Compound & Space group & System & Theory & Remark & Substitution energy E$_{sub}$ [eV] \\
\hline
BaPtSi$_{3}$ & I4mm & Ag replacing Pt, substituted fraction x = 1/5 & DFT-r2SCAN & - & 2.14 \\
InGaP$_{2}$ & P-4m2 & Sn replacing Ga (site 3 of 3), substituted fraction x = 1/8 & DFT-HSE06 & - & 1.90 \\
γ′-trinickel aluminide & - & Pt replacing Ni, substituted fraction x = 1/24 & MACE-MPA-0 (machine-learned potential) & - & -0.53 \\
MoIrSi & Pnma & Ga substituting for Si, 1 in 8 & MACE-MPA-0 (machine-learned potential) & - & 1.27 \\
Ba$_{2}$ZnSi$_{2}$O$_{7}$ & C2/c & Cl replacing O (site 4 of 4), substituted fraction x = 1/14 & SevenNet-l3i5 (machine-learned potential) & - & 3.50 \\
gadolinium titanate pyrochlore & - & Hf replacing Ti, substituted fraction x = 1/8 & SCAN+rVV10 & doubtful: it includes the strain energy of another functional's geometry & -1.10 \\
PdNi6 & I4/mmm & Au substituting for Pd, 1 in 5 & r²SCAN+rVV10 & doubtful: it includes the strain energy of another functional's geometry & 0.34 \\
bct protactinium & - & substitutional Y, substituted fraction x = 1/32 & DFT-HSE06 & doubtful: it includes the strain energy of another functional's geometry & 1.01 \\
C40 CrSi2 & P6222 & Be substituting for Si, 1 in 18 & r²SCAN+rVV10 & doubtful: it includes the strain energy of another functional's geometry & 0.14 \\
Y$_{2}$ScAlN$_{4}$ & C2/m & Sr replacing Y, substituted fraction x = 1/8 & DFT-PBEsol & - & 3.65 \\
Nb$_{2}$FeB$_{2}$ & P4/mbm & Ru replacing Fe, substituted fraction x = 1/6 & DFT-HSE06 & - & -0.44 \\
Fr3Bi & Fm-3m & Sn substituting for Bi, 1 in 8 & DFT-r2SCAN & - & 1.69 \\
In$_{5}$GaP$_{5}$Sb & Pmm2 & Se replacing P (site 3 of 5), substituted fraction x = 1/20 & MACE-MPA-0 (machine-learned potential) & - & -0.35 \\
AlTiSr$_2$O$_6$ & Fm$\bar{3}$m, no. 225 & yttrium replacing strontium (Y$_{\mathrm{Sr}}$), substituted fraction x = 1/8 & DFT-r2SCAN & - & -3.11 \\
AlB$_{3}$N$_{4}$ & P-43m & Ga replacing B, substituted fraction x = 1/12 & rVV10 & doubtful: it includes the strain energy of another functional's geometry & 1.80 \\
rhombohedral BiAlO$_{3}$ & - & Au replacing Al, substituted fraction x = 1/8 & r²SCAN+D3(BJ) & - & 10.65 \\
Cu2HgSnS4 & I-42m & Ti substituting for Sn, 1 in 4 & DFT-PBEsol & - & -2.18 \\
LaLuCu$_{2}$O$_{2}$Se$_{2}$ & P4mm & Cl replacing O, substituted fraction x = 1/8 & SevenNet-l3i5 (machine-learned potential) & - & 3.56 \\
Sc$_{2}$ZnO$_{4}$ & Fd-3m & Ga replacing Zn, substituted fraction x = 1/4 & DFT-HSE06 & - & 1.61 \\
SrPb$_{3}$Ti$_{4}$O$_{12}$ & Amm2 & Al replacing Pb (site 1 of 3), substituted fraction x = 1/6 & DFT-PBEsol & - & -1.20 \\
LuAuAl & P31m & Y replacing Lu, substituted fraction x = 1/9 & BEEF-vdW & doubtful: it includes the strain energy of another functional's geometry & -0.17 \\
Sc4IrCo2 & R-3m & Zn substituting for Co, 1 in 8 & DFT-HSE06 & - & -1.01 \\
FeRh$_{4}$ & I4/mmm & Os replacing Fe, substituted fraction x = 1/5 & DFT-PBEsol & not the ground state & 0.04 \\
Ta2NbW3 & C2/m & Mo substituting for Ta (site 2 of 3), 1 in 12 & rMS-RPBEl & doubtful: it includes the strain energy of another functional's geometry & -0.08 \\